{"formula": "HfTa2Ge2", "sg": "P4/mbm, tetragonal", "case": "Ga atom occupying a Ge lattice site (Ga_Ge), 1 out of 12", "xc": "r²SCAN", "electronic density of states near the Fermi level (within about 0.4 eV) [states/eV per atom]": 0.265}
{"formula": "Ga4Al2PSb3As2", "sg": "P1, triclinic", "xc": "r²SCAN", "harmonic mean of the directional hole effective masses [m_e]": 0.176, "enthalpy of mixing ΔH_mix from the R3 end members Ga4Al2PAs5 and Ga4Al2PSb5 [meV atom⁻¹]": 20.70}
{"formula": "Ca2La2InSnGe4", "sg": "P2/m, monoclinic", "xc": "SevenNet-l3i5 (machine-learned potential)", "GH [GPa]": 19.67, "aggregate Young's modulus Y (VRH) [GPa]": 52.51, "highest Γ-point phonon frequency of the simulation cell [1/cm]": 185.6, "enthalpy of mixing ΔH_mix from the P4/m end members La4InSnGe4 and Ca4InSnGe4 [meV atom⁻¹]": -6.150, "ν_VRH": 0.335, "longitudinal wave speed cL in a polycrystal [km/s]": 3.724}
{"formula": "CaLa4Se5", "sg": "I4/m, tetragonal", "case": "neutral C interstitial (C_i), relative to the pure elements, supercell of 30 atoms", "xc": "GAM", "remark": "doubtful: it includes the strain energy of another functional's geometry", "E_form [eV]": 2.6}
{"formula": "Ca2ZnNSb", "sg": "P4/mmm", "case": "neutral Zn vacancy, 30-atom cell", "xc": "r²SCAN", "electronic density of states near the Fermi level (within about 0.4 eV) [states/eV per atom]": 0.227}
{"formula": "HgIn2PbCl4", "sg": "C2/m, monoclinic", "xc": "PBEsol", "remark": "doubtful: it relaxed to a cell whose proportions differ from the given one's by over 8%", "vt (polycrystal) [km/s]": 1.196, "Debye temperature from elastic constants [K]": 130.9}
{"formula": "BiSb3Te6", "sg": "Pm", "case": "sheet, 1 layer", "xc": "LDA", "harmonic mean of the directional hole effective masses [m_e]": 0.461}
{"formula": "Hg13Bi2Se9Te6", "sg": "P1, triclinic", "case": "pair in the close arrangement", "xc": "HSE06", "theoretical energy separation between the highest filled and lowest empty states [eV]": 0.051}
{"formula": "TiTaMo6", "sg": "P4/mmm, tetragonal", "xc": "PET-MAD-S 1.6 (machine-learned potential)", "average volume per atom [Å^3/atom]": 16}
{"formula": "NbAu4(101) slab", "sg": "I4/mmm, tetragonal", "case": "8.6 Å thick", "xc": "SOGGA", "workfunction [eV]": 4.8}
{"formula": "HgBi2(0001) slab", "sg": "P-3m1, trigonal", "case": "10.7 Å thick", "xc": "PBEsol", "electronic density of states near the Fermi level (within about 0.2 eV) [states/eV per atom]": 0.824}
{"formula": "MnS6F2", "sg": "C2/m, monoclinic", "xc": "HSE06+D3", "remark": "not the ground state", "maximum local spin moment [Bohr magnetons]": 4.618}
{"formula": "Ga3AlP2As2", "sg": "Cmm2, orthorhombic", "xc": "r²SCAN", "theoretical max. energy gap near EF [eV]": 1.589, "theoretical energy separation between the highest filled and lowest empty states [eV]": 1.589}
{"formula": "Cs2Cu6S2TeSe", "sg": "Cm, monoclinic", "xc": "r²SCAN", "average volume per atom [Å^3/atom]": 30}
{"formula": "MgLa14Bi", "sg": "P4/mmm, tetragonal", "case": "neutral Bi-on-La antisite defect (Bi_La) (site 4 of 5), relative to the pure elements, supercell of 32 atoms", "xc": "HSE06", "remark": "doubtful: it includes the strain energy of another functional's geometry", "E_form [eV]": -1.9}
{"formula": "HfZrAg(110) slab", "sg": "P4/mmm, tetragonal", "case": "9.0 Å thick", "xc": "r²SCAN", "specific surface energy [J/m2]": 1.9}
{"formula": "Pd8GaTe2(100) slab", "sg": "P-1, triclinic", "case": "8.1 Å thick", "xc": "HSE06", "electronic density of states near the Fermi level (within about 0.2 eV) [states/eV per atom]": 0.339}
{"formula": "RaO", "sg": "P63/mmc", "case": "(11-20) surface, 11.6 Å film", "xc": "PBEsol", "specific surface energy [J/m2]": 0.5}
{"formula": "zinc blende beryllium sulfide", "case": "Ir atom occupying a Be lattice site (Ir_Be), 1 out of 27", "xc": "PBEsol", "total spin moment per cell [Bohr magnetons]": 3, "maximum local spin moment [Bohr magnetons]": 1.197}
{"formula": "Rb2AgVSe4", "sg": "Fddd", "case": "Sn substituting for V, 1 in 4", "xc": "r²SCAN", "lattice parameter a [Å]": 6.137, "lattice constant b [Å]": 13.81, "lattice parameter c [Å]": 24.16, "doped-site bond distance d_avg, averaged over the 4 nearest neighbours [Å]": 2.536, "change in average atomic volume [%]": 1.637}
{"formula": "Hf5C4N(110) slab", "sg": "I4/m, tetragonal", "case": "10.3 Å thick", "xc": "r²SCAN", "specific surface energy [J/m2]": 2.9}
{"formula": "TiWO5", "sg": "Pmm2", "case": "Ga substituting for Ti, 25% Ga", "xc": "PBEsol", "electronic density of states near the Fermi level (within about 0.4 eV) [states/eV per atom]": 0.279}
{"formula": "Bi2SiO5", "sg": "Cmc21", "case": "Ti substituting for Bi, 1 in 8", "xc": "HSE06", "lattice parameter a [Å]": 15.38, "lattice constant b [Å]": 5.505, "lattice parameter c [Å]": 5.354, "doped-site bond distance d_avg, averaged over the 6 nearest neighbours [Å]": 2.206, "change in average atomic volume [%]": 0.570}
{"formula": "ZnGa4As4S", "sg": "R3m", "case": "Te substituting for As (site 3 of 4), 1 in 16", "xc": "HSE06", "theoretical max. energy gap near EF [eV]": 1.227, "theoretical energy separation between the highest filled and lowest empty states [eV]": 0.000}
{"formula": "Pb2HfTiO6", "sg": "Cm, monoclinic", "case": "neutral missing Pb atom (v_Pb) (site 2 of 2), relative to the pure elements, supercell of 30 atoms", "xc": "rSCAN", "remark": "doubtful: it includes the strain energy of another functional's geometry", "E_form [eV]": 5.2}
{"formula": "Fe3RhPd2(100) slab", "sg": "Cmmm, orthorhombic", "case": "7.5 Å thick", "xc": "MACE-MPA-0 (machine-learned potential)", "specific surface energy [J/m2]": 1.8}
{"formula": "LaBiO4", "sg": "P2_1/c, monoclinic", "case": "Hf atom occupying a Bi lattice site (Hf_Bi), 1 out of 4", "xc": "r²SCAN", "lattice parameter a [Å]": 7.897, "lattice constant b [Å]": 5.679, "lattice parameter c [Å]": 7.979, "doped-site bond distance d_avg, averaged over the 6 nearest neighbours [Å]": 2.090, "change in average atomic volume [%]": -1.275}
{"formula": "LaAg4Sn", "sg": "F-43m, cubic", "case": "neutral missing La atom (v_La), relative to the pure elements, supercell of 24 atoms", "xc": "OFR2", "remark": "doubtful: it includes the strain energy of another functional's geometry", "E_form [eV]": 1.9}
{"formula": "V2AlC MAX phase", "sg": "P63/mmc", "xc": "r²SCAN", "lattice parameter a [Å]": 2.885, "lattice parameter c [Å]": 13.12, "measured": "a = 2.91, c = 13.19 Å (MAX phase)"}
{"formula": "Li5IrO4", "sg": "C2/m, monoclinic", "xc": "HSE06", "maximum local spin moment [Bohr magnetons]": 1.451}
{"formula": "V2AgO6", "sg": "P-1, triclinic", "xc": "PBEsol", "lattice parameter a [Å]": 3.611, "lattice constant b [Å]": 5.136, "lattice parameter c [Å]": 6.916}
{"formula": "In3BN4", "sg": "P6_3mc, hexagonal", "case": "C atom occupying a N lattice site (C_N) (site 1 of 2), 1 out of 16", "xc": "r²SCAN", "lattice parameter a [Å]": 6.590, "lattice parameter c [Å]": 5.381, "⟨dNN⟩ at the dopant site [Å]": 1.684, "change in average atomic volume [%]": 0.583}